Simulation summary

Experimentally, Pb2O3 (P21/c) has a formation enthalpy of -491.7 kJ/mol (298 K). rhombohedral Pb2O3 (space group R-3) was studied in r2SCAN, where its ΔE_f equals -1.08 eV/atom. RbAuBr6 (space group F-43m) was studied in r2SCAN+rVV10, where its ΔE_f equals -0.50 eV/atom. tetragonal LiAcZrO4 (space group P4/nmm) was studied in r2SCAN, where its theoretical density equals 6.43 g/cm^3, its decomposition energy ΔE_d (compound minus competing phases) equals 34 meV per atom and its cohesion energy equals 6.53 eV/atom. GeBPO6 (space group P1) was studied in HSE06, where its calculated min. direct gap equals 6.83 eV and its theoretical density equals 3.54 g/cm^3. orthorhombic Li2TeO4 (space group Cmmm) was studied in r2SCAN+rVV10, where its magnetic moment equals 0.00 μB/atom. Within r2SCAN, monoclinic Rb2Gd4Pd2O9 (space group C2/m) is found to have a largest site-resolved magnetic moment of 6.85 μ_B, a saturation magnetization of 0.00 T and a ferromagnetic stabilization energy relative to the lowest competing magnetic order of -3 meV per magnetic atom. orthorhombic Rb2TiTe3 (space group Cmcm) was studied in PBE, where its theoretical density equals 4.07 g/cm^3, its decomposition energy ΔE_d (compound minus competing phases) equals -63 meV per atom and its cohesion energy equals 3.26 eV/atom. Measurements on Li8ZrO6 (R-3) find a density of 2.99 g/cm³. Within r2SCAN, rhombohedral Li8ZrO6 (space group R-3) is found to have a theoretical density of 3.04 g/cm^3, a decomposition energy ΔE_d (compound minus competing phases) of -2 meV per atom and a cohesion energy of 4.74 eV/atom. VCl3 (space group Fddd) was studied in r2SCAN+U+rVV10, where its largest site-resolved magnetic moment equals 1.76 μ_B, its saturation magnetization equals 0.25 T and its ferromagnetic stabilization energy relative to the lowest competing magnetic order equals 1 meV per magnetic atom. ZrTiN2Cl2 (space group Pmm2) was studied in HSE06, where its calculated min. direct gap equals 2.05 eV. Within r2SCAN+D4, HgH2 (space group Cmc21) is found to have a theoretical density of 6.90 g/cm^3 and a decomposition energy ΔE_d (compound minus competing phases) of 318 meV per atom. Within r2SCAN+rVV10, monoclinic SeI2O6 (space group C2/c) is found to have a ΔE_f of -0.36 eV/atom. trigonal Cr3TeI7 (space group P3m1) was studied in r2SCAN+rVV10, where its magnetic moment equals 0.82 μB/atom. Within r2SCAN, rhombohedral Co3Al4 (space group R-3m) is found to have a theoretical density of 5.32 g/cm^3, a cohesion energy of 4.47 eV/atom and a DOS at the Fermi level of 0.664 per eV per atom. Tl3Fe4F13 (space group I4/mmm) was studied in r2SCAN, where its volume equals 13.5 Å^3/atom. Within r2SCAN, Ta2CoC (space group P63/mmc) is found to have a bulk modulus B_0 of 219 GPa.